PET-OMat-S (machine-learned potential) gives RuPd2NiSi4 [Pm] a formation energy of -0.5 eV/atom.